First-principles data

tetragonal SrTiO<sub>3</sub>, Ti-site Re, charge +2, spin 1/2, about C1 symmetry, nucleus: Sr with 12 O at 2.64 to 2.94 Å, 3.43 Å from the atom with the most spin | DD-PBE0 on HSE06 geometries (remark: some of the distortion may be the host's own; the isotropic part lacks core polarization) | isotropic ⁸⁷Sr hyperfine coupling constant -0.58 MHz | dipolar hyperfine coupling constant T of ⁸⁷Sr (A∥ = a<sub>iso</sub> + 2T) -0.13 MHz